compound, symmetry, method, result
Pd3PtAu2, Cmmm, DFT (r2SCAN), shortest Pd–Pt distance 2.76 Å; shortest Pd–Au distance 2.79 Å
Rh4Ir5Pt, C2/m, DFT (r2SCAN), shortest Rh–Ir distance 2.67 Å; shortest Pt–Pt bond length 2.71 Å
TiTa4S8, P6_3/mmc, DFT (r2SCAN), shortest Ta–S distance 2.44 Å; shortest Ti–S distance 2.47 Å
Fe2NiAl, F-43m, DFT (r2SCAN), shortest Fe–Al distance 2.47 Å; shortest Fe–Fe bond length 2.47 Å; shortest Fe–Ni distance 2.47 Å
P3N3Cl3F3, Cmc2_1, r2SCAN+rVV10, shortest P–F distance 1.54 Å; shortest P–N distance 1.58 Å; shortest P–Cl distance 1.99 Å
Ca3Cu2Zn2Sb4, P-3m1, DFT (r2SCAN), shortest Cu–Sb distance 2.56 Å; shortest Zn–Sb distance 2.68 Å; shortest Ca–Sb distance 3.21 Å
Ag(HF2)2F2, C2/m, r2SCAN+rVV10, shortest H–F distance 1.14 Å; shortest Ag–F distance 1.88 Å
LaMgIr, Pnma, DFT (r2SCAN), shortest Mg–Ir distance 2.78 Å; shortest La–Ir distance 3.01 Å
Ba3PdAg3, C2/m, DFT (r2SCAN), shortest Ag–Ag bond length 2.76 Å; shortest Pd–Ag distance 2.76 Å; shortest Ba–Pd distance 3.28 Å; shortest Ba–Ag distance 3.30 Å
Y3Co8Sn4, P6_3mc, DFT (r2SCAN), shortest Co–Co bond length 2.35 Å; shortest Co–Sn distance 2.49 Å; shortest Y–Co distance 3.01 Å
IrNb4Se10, P-1, r2SCAN+rVV10, shortest Nb–Se distance 2.46 Å; shortest Ir–Se distance 2.53 Å
Cs2CdVBr6, Fm-3m, r2SCAN+U+rVV10, shortest V–Br distance 2.66 Å; shortest Cd–Br distance 2.75 Å; shortest Cs–Br distance 3.82 Å